Simulation summary

r2SCAN gives a Ga atom (bonded to 4 O; 2.39 Å from the defect) at interstitial H (charge -1; as a hydroxyl; nearest metals Ga at 2.4 Å, In at 2.6 Å, Zn at 2.9 Å, Ga at 3.1 Å and Ga at 3.3 Å) in non-crystalline In–Ga–Zn oxide with [In]:[Ga]:[Zn] = 1:1:2 (remark: not checked against measurements; a learned potential made the glass; metals trap two of the electrons, and in HSE06 such forms are almost never as stable as charge +1; includes a lasting rearrangement of the glass; without the cell's charged background, about 0.2 eV higher per unit of positive charge; with the core hole its sign may differ) an initial-state Ga 1s core-level binding energy shift relative to the Ga average in the defect-free film of 0.01 eV and a defect-induced initial-state shift in the Ga 1s binding energy of the same atom of 0.38 eV.

r2SCAN ΔSCF predicts that an In atom (with a share of the trapped electrons; neighbours O at 2.13, 2.28, 2.32 and 2.37 Å; nearest metal Ga at 2.81 Å; 1.89 Å from the defect) at an O vacancy (charge 0; the missing O was bonded to 2 In and 1 Ga; nearest metals Ga at 1.6 Å, In at 1.9 Å, In at 2.6 Å, Zn at 2.7 Å and Zn at 2.9 Å) in non-crystalline In–Ga–Zn oxide with [In]:[Ga]:[Zn] = 2:1:1 (remark: not checked against measurements; a learned potential made the glass) has an In 3d binding energy relative to the average for indium in the defect-free film of -0.03 eV.

rev-vdW-DF2 gives the reaction CH3CHCH2* → CH3CHCH* + H* on Si-terminated MnP-type RhSi(011) (axes b < a < c) (remark: not checked against measurements) a ΔE_rxn (species adsorbed separately) of 0.22 eV.

RPBE//rev-vdW-DF2 predicts that CH2NH2 on Co(0001) (remark: the same calculation in rev-vdW-DF2 missed its lab check) has a formation energy relative to CH4(g), NH3(g) and H2(g) of 1.62 eV.

r2SCAN+rVV10//rev-vdW-DF2 predicts that CHC(O)CH2O on Cu(111) (remark: the same calculation in rev-vdW-DF2 missed its lab check) has a formation energy relative to CH4(g), H2O(g) and H2(g) of 5.02 eV.

rev-vdW-DF2 on r2SCAN+rVV10 geometries predicts that the reaction Si-CH3 + HCl → Si-Cl + CH4 of one molecule with one Si-CH3 bond in organosilica glass (SiCOH) with Si:CH3 = 3:1 (model composition Si30C10O55H30) (at one 1.84 Å bond picked for a low transition state, with the attacked Si bonded to 3 O and 1 C, and the leaving C to 3 H and 1 Si at angles of 111°, 111° and 111° to the bond) (remark: not checked against measurements; the glass is a bond-switching model) has an energy of the molecular precursor state relative to the gas-phase molecule plus the empty glass of -0.42 eV.

rev-vdW-DF2 gives the reaction TaCl5(g) + 5/3 (CH3)3CNH2(g) → TaN(s) + 5/3 CH3C(CH2)CH3(g) + 1/3 N2(g) + 5 HCl(g) (remark: this method missed its lab check, putting depositions too far uphill) a ΔEel for the reaction of 3.89 eV, a free energy change of the reaction at 200 °C, 1 bar of each gas of 0.42 eV, a free energy change of the reaction at 300 °C, 1 bar of each gas of -0.17 eV and a free energy change of the reaction at 400 °C, 1 bar of each gas of -0.76 eV.

rev-vdW-DF2//r2SCAN+rVV10 predicts that the reaction HF(g) → HF(surface, split or whole) on OH-terminated α-quartz SiO2(0001) (9.7 geminal OH per nm²) after uptake of 2.8 HF per nm² (1.44 nm² cell) (remark: not checked against measurements) has an avg. reaction energy, zero to current coverage of -0.69 eV and a mean energy of reaction for raising the coverage from 1.4 per nm² to this value of -0.74 eV.

r2SCAN+rVV10 predicts that monoclinic HfO2, space group P21/c, doped with gadolinium (6.25% of cation sites) and containing 1.56% compensating oxygen vacancies (clamped to the polar phase's (001) plane at -3% biaxial strain, in its own lowest orientation, one quasi-random Hf30Gd2O63 cell) has an average dynamical charge of Gd, Born (transverse) of 3.95 e, an average dynamical charge of Hf, Born (transverse) of 5.12 e and an average dynamical charge of O, Born (transverse) of -2.57 e.

rev-vdW-DF2 predicts that CH2CCH2 adsorbed on Mo(321) has a ΔE_ZPE upon adsorption of -0.05 eV, a total net Bader charge summed over the adsorbate atoms of -1.31 e, a ΔΦ upon adsorption (1 adsorbate per 1.11 nm²) of -0.24 eV and a highest-frequency harmonic mode of the adsorbate of 3003 cm^-1.

HSE06 on r2SCAN geometries predicts that an O atom (of a hydroxyl; neighbours Ga at 1.94 Å (which has 4 O), Zn at 2.25 Å (4 O), In at 2.27 Å (5 O); H at 0.974 Å; 0.97 Å from the defect) at interstitial H (charge -1; as a hydroxyl; nearest metals Ga at 2.5 Å, In at 2.8 Å, Zn at 2.8 Å, Zn at 3.2 Å and Ga at 3.3 Å) in non-crystalline In–Ga–Zn oxide with [In]:[Ga]:[Zn] = 3:1:2 (remark: such values missed their lab check; a learned potential made the glass; it may ionize in a larger cell; metals trap two of the electrons, and in HSE06 such forms are almost never as stable as charge +1) has a NQCC C_Q for ¹⁷O of -6.07 MHz and an asymmetry parameter η of the electric field gradient tensor of 0.50.

PBE0-D3(BJ)/SMD//B3LYP-D4 gives the rupture of the Si–N linkage of Si(OH)3-N(SiH3)2, a molecular model of silicon nitride, by HF together with HCl in aqueous medium (3 further explicit waters, etchant at 1 mol/L, its parts already together, associative path) (remark: this method missed its lab check) a reactant-complex free energy at 25 °C, referenced to the free reactants of 12.0 kJ mol⁻¹, a ΔG‡(TS1) vs. separated reactants (Si–F formation + H transfer, 25 °C) of 56.9 kJ mol⁻¹, a ΔG(INT) vs. separated reactants (adduct, 25 °C) of 5.6 kJ mol⁻¹, a free energy of the second transition state (Si–N bond breaking) relative to the isolated reactants at 25 °C of 9.4 kJ mol⁻¹ and a G(product complex) − G(separated reactants) at 25 °C of -43.2 kJ mol⁻¹.

r2SCAN gives the chlorine-on-oxygen substitutional defect in amorphous indium-gallium-zinc oxide (In:Ga:Zn molar ratio of 1:2:1) (charge -1, as a chloride ion, with two electrons trapped near it, with Cl bonded to Zn at 2.33 Å, Ga at 2.48 Å) (remark: a learned potential made the glass) a highest harmonic wavenumber of the defect with the host atoms frozen of 250 cm^-1 and a net atomic charge of that Cl from Bader analysis of -0.67 e.

HSE06 (relaxed in HSE06) gives hydrogen-occupied oxygen vacancy (one H) in a-In-Ga-Zn-O, metal atomic ratio In:Ga:Zn = 1:1:4 (mean over sites) (remark: a learned potential made the glass; not checked against measurements; leaves out levels buried in the valence band, so may be too shallow; some of its traps are shallow in r2SCAN, and may ionise in a larger cell) a filled KS defect level vs. CBM, q = -1 of -0.82 eV.

PW6B95-D3(BJ)//ωB97X-D3(BJ) gives the product complex of the gas-phase reaction CoCp(CO)2 + Si(NH2)4 → Co(NH2)(CO)2 + Si(NH2)3(cyclo[CHCHCHCHCH]) (singlet; second reactant: a molecular model of an amino group; surface modeled: silicon nitride) (remark: not checked against measurements) an enthalpy relative to the separated reactants at 298 K of 131.1 kJ mol⁻¹.

PBEsol at r2SCAN's lattice predicts that F on O's site next to interstitial H in alpha-Al2O3 (R-3c) (charge 0, C1 symmetry, local vibrational mode: the 3rd highest of 3) has a harmonic frequency calculated in the 80-atom host supercell with one k-point of 981 cm^-1.

r2SCAN+rVV10 predicts that PCl3 adsorbed on hydroxylated monoclinic ZrO2(-111), with 4.5 bridging OH per nm² (coverage 0.75 per nm², intact) (remark: at best metastable, as a reacted form is lower in r2SCAN+rVV10) has an E_def,surf of 0.03 eV, an adsorbate strain energy (distortion/interaction analysis) of 0.01 eV, an interaction energy of the deformed adsorbate and surface of -0.85 eV, a nonlocal dispersion component of E_ads of -0.39 eV, a ΔZPE_ads of 0.02 eV and a largest harmonic wavenumber of the adsorbed species of 489 cm^-1.

r2SCAN ΔSCF predicts that an O atom (neighbours Zn at 1.85 Å (which has 3 O), Zn at 1.90 Å (4 O), Zn at 1.94 Å (4 O); 2.81 Å from the defect) at an O vacancy (charge 0; the missing O was bonded to 1 In, 1 Ga and 1 Zn; nearest metals Ga at 1.7 Å, In at 1.8 Å, Zn at 2.5 Å, Zn at 3.3 Å and Zn at 3.5 Å) in amorphous In-Ga-Zn oxide (In:Ga:Zn = 1:3:6) (remark: not checked against measurements; a learned potential made the glass) has an O 1s binding energy relative to the average for oxygen in the defect-free film of -0.30 eV.

r2SCAN gives an O atom (bonded to 1 In, 1 Ga and 1 Zn; 3.92 Å from the defect) at interstitial H (charge -1; as H on metal; nearest metals Zn at 1.7 Å, Zn at 1.7 Å, Zn at 2.6 Å, Zn at 2.8 Å and Zn at 3.3 Å) in amorphous InGaZnO4 (remark: such values missed their lab check; a learned potential made the glass; usually not the lowest form at this charge; includes a lasting rearrangement of the glass; the sign means little, as η is near 1) a NQCC C_Q for ¹⁷O of 5.42 MHz and an asymmetry parameter η of the electric field gradient tensor of 0.90.

r2SCAN+rVV10 gives the reaction RuCp2 → C10H9Ru* + H* (by C-H scission; RuCp2 = bis(cyclopentadienyl)ruthenium) at a full inhibitor layer of acetic acid (bound by AcOH → C2H3O2* + ½ H2; 7.6 per nm²), less one molecule per cell, on bare Ru(0001) (1.57 nm² cell) (remark: not checked against measurements) a ΔE‡ relative to the separated reactants of 2.23 eV, a reaction barrier from the adsorbed state of 2.74 eV, an increase in TS energy caused by the inhibitor, relative to the uninhibited surface, each at its best site of 4.31 eV and a reaction energy to the adsorbed products, relative to the separated reactants of 2.03 eV.

TASK predicts that N_O accompanied by added F near the interface of an a-SiO2 layer on a-InGaZnO4 (model #2) (1.5 Å into the amorphous InGaZnO4 from interface 1) (remark: one site in one model; includes a wider rearrangement of the stack; the same calculation in HSE06 missed its lab check) has a Fermi level above the amorphous InGaZnO4 VBM at which charge states +2 and 0 have equal formation energy of 1.03 eV.

CCSD(T)//PBE0-D3(BJ) gives the gas-phase reaction Si(iBu)F3 → SiHF3 + Me2C=CH2 (remark: not checked against measurements) a HTS − H_reactants at 298 K, single step of 313.7 kJ mol⁻¹.

HSE06//r2SCAN+rVV10 predicts that a rearranged form of bare monoclinic HfO2(001), after replacing 8.5 O per nm² by S (1.05 nm² cell) (remark: a rebuilt layer, which a real surface needn't reach) has a HOMO level of the slab's upper half relative to vacuum of -7.49 eV and a LUMO energy of the top half of the slab with respect to the vacuum level of -4.40 eV.

HSE06 predicts that wurtzite Al0.67Sc0.33N co-doped with Hf on 4.17% of cation sites and C on 4.17% of anion sites (stress-free, one quasi-random Al30Sc16Hf2C2N46 cell) has a √(C33^D/ρ) of 8.19 km/s.

ωB97M-V/SMD//B3LYP-D4 predicts that the aqueous cleavage of the Si-N bond of Si(SiH3)(NH2)2-NHSiH3 (a cluster model of silicon-rich nitride) by acid hydrolysis with H3O⁺ (3 further explicit waters, etchant at 1 mol/L, associative path) (remark: this method missed its lab check) has a reactant-complex free energy at 25 °C, referenced to the free reactants of -11.5 kJ mol⁻¹, a ΔG of TS1 for Si-O bond formation at 25 °C with respect to the separate reactants of 0.5 kJ mol⁻¹, a free energy of intermediate 1 (adduct) at 25 °C with respect to the separated reactants of -15.0 kJ mol⁻¹, a relative Gibbs energy of the adduct INT2 (25 °C, separated reactants as zero) of 8.4 kJ mol⁻¹, a free energy of adduct intermediate IM3 with respect to the isolated reactants at 25 °C of -42.4 kJ mol⁻¹ and a G(product complex) − G(separated reactants) at 25 °C of -92.4 kJ mol⁻¹.

ωB97X-D3(BJ) predicts that gaseous Ga(tBu)3⁺ (doublet, cation of: tris(tert-butyl)gallium) has an energy of zero-point vibrations of 9.929 eV.

harmonic transition-state theory on r2SCAN+rVV10//rev-vdW-DF2 gives the reaction CCN* → C2* + N* on Al-terminated Al3Ta(110) (remark: the same calculation in rev-vdW-DF2 missed its lab check on barriers) a log10(k1/s⁻¹), forward step, T = 200 °C of -2.1, a log10(k1/s⁻¹), forward step, T = 300 °C of 0.5, a log10(k1/s⁻¹), forward step, T = 400 °C of 2.3 and a log10 of the reverse rate constant in s⁻¹ at 300 °C, per site at unit coverages of 4.0.

PBE0-D3(BJ)//ωB97X-D3(BJ) gives gaseous TiHCl2⁻ (triplet, anion of: dichlorohydridotitanium) (remark: the singlet is spin-contaminated, so the true gap is probably about twice this) a singlet–triplet splitting ΔEST (singlet minus triplet, no ZPE) of 0.30 eV.

ωB97X-D3(BJ) gives gaseous Ti(SH)4 (name: tetrakis(sulfanyl)titanium) a Hirshfeld atomic charge of Ti of 0.31 e and a net charge on each mercapto group from Hirshfeld population analysis of -0.08 e.

r2SCAN gives a Ga atom (bonded to 4 O; to 5 O without the defect; 2.26 Å from the defect) at an O vacancy (charge +2; the missing O was bonded to 2 In and 1 Ga; nearest metals In at 2.0 Å, In at 2.2 Å, Ga at 2.3 Å, In at 3.6 Å and Zn at 3.8 Å) in non-crystalline In–Ga–Zn oxide with [In]:[Ga]:[Zn] = 10:1:1 (remark: not checked against measurements; a learned potential made the glass; includes a lasting rearrangement of the glass; without the cell's charged background, about 0.2 eV higher per unit of positive charge; with the core hole its sign may differ) an initial-state Ga 1s core-level binding energy shift relative to the Ga average in the defect-free film of 0.07 eV and a defect-induced initial-state shift in the Ga 1s binding energy of the same atom of 0.20 eV.

LAK on r2SCAN geometries gives a Ga atom (neighbours O at 1.79, 1.84 and 1.90 Å; nearest metal Ga at 2.66 Å; 2.11 Å from the defect) with the most spin in its sphere at an O vacancy (charge +1; the missing O was bonded to 3 Ga; nearest metals Ga at 1.9 Å, Ga at 2.1 Å, Ga at 2.4 Å, Ga at 2.4 Å and Ga at 3.2 Å) in amorphous gallium-zinc oxide (5:1 Ga:Zn) (remark: a learned potential made the glass; this form is never the stable one in HSE06) an atomic s spin population ρs in the PAW sphere of 0.058 electrons, a p-projected spin density integrated over the atomic PAW sphere of 0.091 electrons and an atomic d spin population ρd within the PAW radius of 0.017 electrons.

scalar-relativistic ωB97M-V predicts that a free pair of neutral helium and platinum atoms (lowest electronic state found, relative to the separate atoms) (remark: not checked against measurements; lacks spin-orbit coupling, which matters here) has an interatomic potential energy U(r) at r = 0.6 Å of 141.1 eV, an interatomic potential energy U(r) at r = 0.7 Å of 80.61 eV, an interatomic potential energy U(r) at r = 0.8 Å of 47.01 eV, an interatomic potential energy U(r) at r = 0.9 Å of 27.50 eV, an interatomic potential energy U(r) at r = 1 Å of 15.94 eV and an interatomic potential energy U(r) at r = 1.1 Å of 9.099 eV.